{"compound": "rhombohedral ZnTiMoO6", "space_group": "R3", "method": "r²SCANh", "remark": "without LO-TO splitting", "highest phonon wavenumber at q = 0 (without LO–TO splitting) [cm⁻¹]": 894}
{"compound": "CuAlGeSiN4", "space_group": "Pc", "method": "r²SCAN+rVV10", "remark": "without LO-TO splitting", "highest phonon wavenumber at q = 0 (without LO–TO splitting) [cm⁻¹]": 884}
{"compound": "monoclinic K2Hf3O6(O2)", "space_group": "P21/m", "method": "r²SCAN0", "remark": "without LO-TO splitting", "highest phonon wavenumber at q = 0 (without LO–TO splitting) [cm⁻¹]": 976}
{"compound": "TiOTe", "space_group": "P213", "method": "r²SCAN+U", "remark": "without LO-TO splitting", "highest phonon wavenumber at q = 0 (without LO–TO splitting) [cm⁻¹]": 370}
{"compound": "Hg2Zn3S5", "space_group": "Imm2", "method": "r²SCANh", "remark": "without LO-TO splitting", "highest phonon wavenumber at q = 0 (without LO–TO splitting) [cm⁻¹]": 328}
{"compound": "rhombohedral LiRuO3", "space_group": "R3c", "method": "DFT-r2SCAN", "remark": "without LO-TO splitting", "highest phonon wavenumber at q = 0 (without LO–TO splitting) [cm⁻¹]": 760}
{"compound": "monoclinic WSiO5", "space_group": "C2/c", "method": "r²SCANh", "remark": "without LO-TO splitting", "highest phonon wavenumber at q = 0 (without LO–TO splitting) [cm⁻¹]": 1128}
{"compound": "rhombohedral SnGe3Se4", "space_group": "R3", "method": "B3LYP", "remark": "without LO-TO splitting", "highest phonon wavenumber at q = 0 (without LO–TO splitting) [cm⁻¹]": 201}